DFT results

Rh<sub>2</sub>PdAuNi<sub>4</sub>Ge<sub>4</sub> (space group I4mm), (001) biaxial strain, ε = +0.8% | PET-OMAD-S (machine-learned potential) | strain energy E<sub>s</sub> 1.354 meV/atom | average in-plane normal stress (+ tensile, − compressive) 2.044 GPa
Sr<sub>2</sub>MgZn (space group P4/mmm), shear strain of +1.12% between the [100] and [001] directions | PET-OMat-S (machine-learned potential) | strain energy E<sub>s</sub> 0.263 meV/atom | shear stress 0.218 GPa
YSc<sub>2</sub>InN<sub>4</sub> (space group Pmmm), (010) biaxial strain, ε = +1.5% | DFT-PBEsol | strain energy E<sub>s</sub> 6.193 meV/atom | average in-plane normal stress (+ tensile, − compressive) 5.346 GPa
chalcopyrite CuAlTe<sub>2</sub>, (001) biaxial strain, ε = -1.6% | DFT-PBEsol | strain energy E<sub>s</sub> 3.148 meV/atom | average in-plane normal stress (+ tensile, − compressive) -1.193 GPa